Simulation summary

[r²SCAN+rVV10] C in place of N at the 180° domain wall on (21-30) in wurtzite AlN, an IDB* with a kink every 2½ cells, whose step moves those kinks, charge -1, one defect per 123 Å² of wall: shortest bond of C (at its best place at the wall) = 1.87 Å, Bader charge of C (at its best place at the wall) = -3.10 e, shortest bond of C (in its preferred domain) = 1.88 Å, Bader charge of C (in its preferred domain) = -3.09 e
[r²SCAN+rVV10] Si substituting for Al paired with C substituting for N at the 180° domain wall on (10-10) in wurtzite AlN, {10-10} inversion domain boundary, IDB* structure, charge state q = 0, defect at (0.333, 0.667, 0) and (-0.333, 0.333, 0) in fractions of the nonpolar parent cell, defect coverage one per 93 Å²: shortest bond of C (in its preferred domain) = 1.78 Å, Bader charge of C (in its preferred domain) = -3.05 e